When an a-ScO$_{0.91}$N$_{0.39}$/GaN gate stack is calculated with dielectric-dependent PBE0 (remark: a learned potential made the glass), the theoretical forbidden gap width of the dielectric is 3.97 eV. We ran dielectric-dependent PBE0 on an a-Al$_2$Ge$_2$O$_7$/GaN gate stack (remark: a learned potential made the glass) and found that its theoretical forbidden gap width of the dielectric is 6.79 eV. We ran dielectric-dependent PBE0 on an a-Nd$_{0.9}$Hf$_{0.1}$O$_{1.55}$/GaN gate stack (remark: a learned potential made the glass; 4f levels left out) and found that its theoretical forbidden gap width of the dielectric is 5.24 eV. When an a-Al$_2$Mg$_2$O$_5$/GaN gate stack is calculated with dielectric-dependent PBE0 (remark: a learned potential made the glass), the theoretical forbidden gap width of the dielectric is 6.59 eV. When an a-Y$_{0.6}$Ti$_{0.4}$O$_{1.7}$/4H-SiC gate stack is calculated with dielectric-dependent PBE0 (remark: a learned potential made the glass), the theoretical forbidden gap width of the dielectric is 5.47 eV. When amorphous Si0.5Y0.5O1.5N0.17 on 4H-SiC is calculated with dielectric-dependent PBE0 (remark: a learned potential made the glass), the theoretical forbidden gap width of the dielectric is 6.51 eV. We ran dielectric-dependent PBE0 on an a-Ga$_{0.8}$Sr$_{0.2}$O$_{1.4}$/GaN gate stack (remark: a learned potential made the glass) and found that its theoretical forbidden gap width of the dielectric is 5.16 eV. When amorphous BYO3 on 4H-SiC is calculated with dielectric-dependent PBE0 (remark: a learned potential made the glass), the theoretical forbidden gap width of the dielectric is 7.20 eV. We ran dielectric-dependent PBE0 on an a-Sr$_{0.7}$Si$_{0.3}$O$_{1.3}$/4H-SiC gate stack (remark: a learned potential made the glass) and found that its theoretical forbidden gap width of the dielectric is 5.76 eV. When an a-Ta$_{0.9}$Si$_{0.1}$O$_{2.45}$/4H-SiC gate stack is calculated with dielectric-dependent PBE0 (remark: a learned potential made the glass), the theoretical forbidden gap width of the dielectric is 5.79 eV. We ran dielectric-dependent PBE0 on amorphous Zr0.8Ga0.2O1.63N0.18 on 4H-SiC (remark: a learned potential made the glass) and found that its theoretical forbidden gap width of the dielectric is 4.85 eV. We ran dielectric-dependent PBE0 on an a-P$_{0.6}$Al$_{0.4}$O$_{2.1}$/GaN gate stack (remark: a learned potential made the glass) and found that its theoretical forbidden gap width of the dielectric is 9.24 eV.